Formula; Case; Functional; Net moment [μB per atom]
Cs2MoOF5; (100) slab, ~10 Å thick ({110} of the parent cubic lattice); HSE12; 0.11